We ran r²SCAN on the (110) surface plane of orthorhombic Hf2Ni3Si4 in Cmce (NM calculation) and found that its surface energy is 2.05 J/m².